| Crystal | Space group | Case | Method | Result |
|---|---|---|---|---|
| (100)-oriented monoclinic Al5Zn2 surface | C2/m, monoclinic | 9.4 Å thick film | rSCAN | density of states within about 0.2 eV of the Fermi level 0.402 states/eV per atom |
| monoclinic ordered Zr0.8Ti0.2C | C2/m, monoclinic | - | PW91 | density of states within about 0.2 eV of the Fermi level 0.155 states/eV per atom |
| rutile VO2 | P42/mnm | (100) surface, 9.2 Å film | DFT-PBE | density of states within about 0.2 eV of the Fermi level 0.406 states/eV per atom; spin polarisation near the Fermi level 97.95 %; largest spin moment on one atom 1.376 μB |
| (11-20)-oriented hexagonal RuMo surface | P-6m2, hexagonal | 4.2 Å thick film | DFT-r2SCAN | density of states within about 0.2 eV of the Fermi level 1.167 states/eV per atom |
| CdNiSe2 | R3m | - | DFT-r2SCAN | density of states within about 0.2 eV of the Fermi level 0.450 states/eV per atom; mean Fermi velocity 3.545 10⁵ m/s; spin polarisation near the Fermi level -32.45 %; largest spin moment on one atom 1.159 μB |
| (11-20)-oriented EuGe2-type CaSi2 surface | - | 7.8 Å thick film | PBE+D4 | density of states within about 0.2 eV of the Fermi level 0.329 states/eV per atom |
| Ta3Ge2Si4 | - | (001) film, about 13 Å thick ({0001} on the underlying hexagonal axes), with Pt for the outermost Si | SCAN | density of states within about 0.2 eV of the Fermi level 0.562 states/eV per atom |
| rhombohedral PbSnGe2 | R3m, rhombohedral | - | DFT-PBE | density of states within about 0.2 eV of the Fermi level 0.124 states/eV per atom |